Simulation summary

Crystal & Space group & Case & Method & Remark & Result \\
\hline
wurtzite GaN with In on 8.33% of the cation sites & - & (0001) film at -2% biaxial strain, one quasi-random Ga44In4N48 cell, single domain & r2SCAN+rVV10 & not checked against measurements & piezoelectric coefficient e33 0.63 C m⁻²; piezoelectric coefficient e31 -0.65 C m⁻²; piezoelectric coefficient e15 -0.44 C m⁻²; e31,f -0.82 C m⁻² \\
one Hf atom on free-standing graphene with a hexavacancy (one ring removed) & - & - & rev-vdW-DF2 on r2SCAN+rVV10 geometries & the same calculation in r2SCAN+rVV10 missed its lab check & E_sheet + E_free atom − E_sheet+atom at the most stable site 11.04 eV; energy of the lowest-energy site referenced to the adatom on the pristine sheet -9.42 eV \\
amorphous Si3N4 bearing 4.3 NH2 groups and 4.3 NH groups per square nanometer & - & B atom (in B2H6; bonded to 3 H, and to N of the surface) of reacted B2H6 (rearranged), coverage 0.86 per nm² & r2SCAN+rVV10 & one small patch, and a learned potential made the glass; the surface is metastable, as it has a lower form; other products may be lower & length of the shortest boron–hydrogen bond 1.19 Å; largest bonded B–H distance 1.29 Å; adsorbate–surface B–N bond length 1.60 Å; z coordinate relative to the highest non-hydrogen atom of the slab without adsorbate -0.2 Å \\
pristine Cu(111) & - & HfCl4 adsorbed on a full inhibitor layer of methanethiol (bound by MeSH → CH3S* + ½ H2; 6.1 per nm²), less one molecule per cell,, 1.48 nm² cell & r2SCAN+rVV10 & not checked against measurements; the inhibitors move aside, over an unknown barrier & adsorption energy of the intact molecule, negative when bound -1.88 eV \\
alpha-Al2O3 & #167 & nearest-neighbor La_{Al}–H_{i} pair, charge -1, C1 symmetry, local vibrational mode: the 3rd highest of 3 & PBEsol at r2SCAN's lattice & - & harmonic wavenumber for a supercell of 80 lattice sites with single-k-point sampling 1159 1/cm \\
the gas-phase dissociation SnH(OMe)3⁻ → Sn(OMe)3 + H⁻ & - & - & ωB97M-V//ωB97X-D3(BJ) & not checked against measurements & ΔE of dissociation at 0 K 2.93 eV \\
bcc Mo(110) with one surface Mo vacancy per cell & - & 112 Å² surface cell & r2SCAN & not checked against measurements & fraction of reflected electrons with conserved in-plane wavevector 0.62; fraction of electron reflection that is interband 0.24 \\
organosilicate glass (SiCOH) with CH3/Si = 1 (Si22C22O33H66 model) & - & reaction Si-CH3 + NH3 → Si-NH2 + CH4 of one molecule with one Si-CH3 bond, at one 1.84 Å bond picked for a low product, with the attacked Si bonded to 3 O and 1 C, and the leaving C to 3 H and 1 Si at angles of 110°, 112° and 112° to the bond & r2SCAN+rVV10 & this method missed its lab check on reaction energies; the glass is a bond-switching model & reaction energy E_rxn (w.r.t. the isolated molecule and bare glass, by-product outgassed, negative if downhill) -0.80 eV \\
a free-standing (001) film of 6 cation layers cut from polar orthorhombic (Pca21) Hf0.5Zr0.5O2 & - & polar axis c, Hf and Zr in alternate planes, at +3% biaxial strain, with 1 × (OH⁻ added on the positive face and H⁺ added on the negative face) per 28 Å² cell & r2SCAN+rVV10 & not checked against measurements & in-plane σ_bulk parallel to the 5.19 Å cell edge at the same strain (σ > 0 in tension) 12.70 GPa; in-plane σ_bulk perpendicular to the 5.19 Å cell edge at the same strain (σ > 0 in tension) 10.90 GPa; absolute value of the bulk shear stress τxy at the film's strain (x along the 5.19 Å lattice vector, z along the film normal) 0.05 GPa \\
OH-terminated amorphous HfO2 (6.7 OH nm⁻²) & - & reaction O-[C3H9Si]* + HfI4 → O-HfI3* + [C3H9Si]I at a full inhibitor layer of (dimethylamino)trimethylsilane (bound by SiMe3(NMe2) + H* → SiC3H9* + C2H7N; 2.5 per nm²), 1.19 nm² cell & rev-vdW-DF2//r2SCAN+rVV10 & not checked against measurements; one patch of a glass that a learned potential made & overall reaction energy, separated reactants to separated products -0.25 eV \\
OH-terminated amorphous SiO2 (4.1 OH nm⁻²) & - & reaction O-H* + Ru(tmm)(CO)3 → O-Ru(CO)3(tmm·H)* (Ru(tmm)(CO)3 = tricarbonyl(trimethylenemethane)ruthenium) at a full inhibitor layer of trimethoxy(propyl)silane (bound by Si(nPr)(OMe)3 + H* → SiC5H13O2* + CH4O; 2.8 per nm²), less one molecule per cell,, 1.45 nm² cell, gas at 10 Pa & transition-state theory on rev-vdW-DF2//r2SCAN+rVV10 & not checked against measurements; an unconfirmed saddle; one patch of a glass that a learned potential made; the product can fall back, so it assumes a further step that takes 1 s; the slab has a lower form; with estimated vibrations & common logarithm of the net per-site reaction rate in s⁻¹ at 150 °C, competition from other reactions ignored -13.9; common logarithm of the net per-site reaction rate in s⁻¹ at 250 °C, competition from other reactions ignored -14.0; common logarithm of the net per-site reaction rate in s⁻¹ at 350 °C, competition from other reactions ignored -14.0 \\
Al(EtCp)Cl2 adsorbed on Al/Co-terminated CoAl(110) & - & - & detailed balance with unit sticking on rev-vdW-DF2 & this method missed its lab check on binding energies & log10(kd/s⁻¹) for desorption at 200 °C -15.2; log10(kd/s⁻¹) for desorption at 300 °C -9.2; log10(kd/s⁻¹) for desorption at 400 °C -5.0 \\
InGaZnO4 & #10 & V_{O}, with its cations ordered, on the O site with 3 In + 1 Zn neighbours at a mean 2.12 Å, net spin 1 μB at charge +1 and 0 μB at charge 0, in a metastable form at charge 0 & HSE06 + one-dimensional multiphonon theory & one charge is never the lowest (negative U); one vibration describes it poorly; depends on where the coupling is taken; such values missed their lab check badly, and real capture can be far faster & direct multiphonon hole capture cross-section at 300 K, charge state 0 6.1e-23 cm²; direct multiphonon hole capture cross-section at 150 K, charge state 0 5.1e-24 cm²; direct multiphonon hole capture cross-section at 450 K, charge state 0 4.6e-22 cm²; direct multiphonon hole capture coefficient at 300 K for the defect in charge state 0 5e-16 cm³/s; Ea(σp) near 300 K, q = 0 before capture 0.12 eV \\
free pair of neutral krypton atoms & - & lowest electronic state found, relative to the separate atoms & scalar-relativistic PBE0 & the same calculation in r2SCAN missed its lab check on noble gases' repulsion below 80 eV & interatomic potential energy U(r) at r = 0.3 Å 8294.6 eV; interatomic potential energy U(r) at r = 0.35 Å 5617.7 eV; interatomic potential energy U(r) at r = 0.4 Å 3896.1 eV; interatomic potential energy U(r) at r = 0.45 Å 2793.6 eV; interatomic potential energy U(r) at r = 0.5 Å 2079.2 eV; interatomic potential energy U(r) at r = 0.6 Å 1146.7 eV \\
H-MoSTe on MoSe2 (bilayer, AbA CaC, S-Mo-Te bottom to top) & - & sites lettered from the bottom, anions in capitals, strained to a common lattice & r2SCAN+rVV10 & not checked against measurements & energy relative to AbA BcB stacking 6.87 meV per unit cell; interlayer separation measured between the facing planes of atoms 3.143 Å; out-of-plane potential difference (top minus bottom, in vacuum) 1504.5 mV; interlayer shear mode of rigid layers 16.1 1/cm; rigid-layer breathing mode frequency 29.5 1/cm; interlayer charge transfer (electrons moved from the lower to the upper layer) 0.99 ×10¹² cm⁻² \\
HCOOH adsorbed on bare β-Ga2O3(010) & - & coverage 0.73 per nm², reacted: split into CHO2 (on Ga) and H (on O), 1 O-H bond opened & r2SCAN+rVV10 & the surface is metastable, as it has a lower form; other products may be lower & energy change on reactive adsorption of the gas-phase molecule (negative if exothermic) -3.35 eV \\